First-principles data

[DFT (r2SCAN)] monoclinic Bi₂K₃O₁₂V₃ [C2/c, #15], (130) surface: E_surf = 0.47 J/m2